formula, symmetry, system, method, remark, CBM effective mass [m0]
Pb4S2TeSe, Pm, -, LDA, -, 0.24
MgSnZn2O4, P-42m, -1.6% uniaxial strain along [001], PBE+D3, -, 0.40
TaNbO5, P21/m, at 16 GPa, GGA-PBE, -, 0.54
BaPbZr2O6, I4mm, -0.5% uniaxial strain along [100], GGA-PBEsol, doubtful, 0.58
Ca3F2Br4, I4/mmm, -, LDA, -, 0.58
Ba3In2O3Se3, Imm2, -, LAK, -, 0.43
BeZnS2, R-3m, -, GGA-PBE, doubtful: the gap is so narrow that the bands may be inverted, 0.34
CsLaZr2O6, Amm2, -1% uniaxial strain along [010], GGA-PBE, doubtful, 0.78
BeHgZn2Te4, C2, -, PBE+D3(BJ), -, 0.09
γ-TaNO, -, "-1.5% uniaxial strain along [010], other dimensions held", GGA-PBEsol, -, 0.75
Cu2GaAlO4, P-3m1, -3% biaxial strain in the (0001) plane, WC, -, 0.52
Mo2SSe3, P-6m2, +0.75% biaxial strain in the (0001) plane, GFN1-xTB (tight binding), doubtful: it relaxed to a cell whose proportions differ from the given one's by over 8%, 1.18